Calculations on PbSnS2 [Amm2] (+1% (001) biaxial strain) with GW (G₀W₀@r2SCAN) yield a theoretical energy band gap of 1.05 eV. Experiment gives unstrained PbSnS2 (Pnma) an optical gap of 1.05 eV.

With DFT (r2SCAN), we obtain for TiTaNbMo6 [P312] (ε_biax = +1.5% in the (0001) plane, all other strains zero) a theoretical energy band gap of 0.00 eV.